DFT results

When the lithium barium tantalum oxide LiBa4Ta3O12 in No. 229 is calculated with r²SCAN, the formation enthalpy is -3.21 eV atom⁻¹.
When Cd16 Cu1 Mg8 Se32 Zn7 in No. 5 is calculated with r2SCAN+rVV10, the formation enthalpy is -0.90 eV atom⁻¹.
We ran r2SCAN+rVV10 on the cadmium beryllium telluride Cd3BeTe4 in No. 121 and found that its formation enthalpy is -0.49 eV atom⁻¹.
When intermetallic Ca2Pd2Al in No. 15 is calculated with r²SCAN, the formation enthalpy is -0.79 eV atom⁻¹.